Calculated properties

Task: estimate the r2SCAN meta-GGA result for an O atom (bonded to 3 In; 2.01 Å from the defect) at interstitial H (charge -1; as a hydroxyl; nearest metals Zn at 2.4 Å, Zn at 2.6 Å, In at 2.8 Å, Zn at 3.2 Å and In at 3.3 Å) in amorphous InGaZnO4 of low density (5.53 g/cm³) (remark: not checked against measurements; a learned potential made the glass; metals trap two of the electrons, and in HSE06 such forms are almost never as stable as charge +1; without the cell's charged background, about 0.2 eV higher per unit of positive charge; with the core hole its sign may differ).
Answer: O 1s XPS binding energy shift (initial-state approximation) referenced to the mean of all O sites in the defect-free film -0.14 eV and initial-state chemical shift of the O 1s XPS binding energy from the same atom's defect-free value -0.03 eV